Computed values

At the GW (G₀W₀@PBE) level, GaAs (-3% strain applied along the [111] axis) shows a calculated lowest direct bandgap of 0.356 eV. Experimentally, unstrained GaAs (zincblende, F-43m) has a band gap of 1.4 eV. According to PBEsol, A-type Lu₂O₃ (remark: doubtful) has a ⟨d_NN⟩ of 2.210 Å, a lattice parameter c of 5.712 Å and a mean Lu-site bond distance (CN = 7) of 2.310 Å.